Computed values

Within DFT (r2SCAN), Ru diffusion in bulk bcc Mo (remark: this method missed its lab check) is found to have a ΔE_sub of Ru relative to the most stable Ru state there of 0.00 eV and an energy difference between the substitutional Ru–vacancy pair on Mo sites and the most stable state of Ru there of 2.68 eV.

Ru interface diffusion at the Rh(111) ∥ β-Si₃N₄(0001) CSL interface (matched at 25:3 surface cells, rotated by 30°, Si3N4 strained by 2% and 2%) was studied in DFT (PBEsol) (remark: the same calculation in r2SCAN missed its lab check; an idealized interface), where its ΔE_sub of Ru relative to the most stable Ru state there equals 0.00 eV, its energy difference between the substitutional Ru–vacancy pair on Rh sites and the most stable state of Ru there equals 0.75 eV and its relative stability of the Ru interstitial/interstitialcy (energy above the lowest-energy Ru state there) equals 1.47 eV.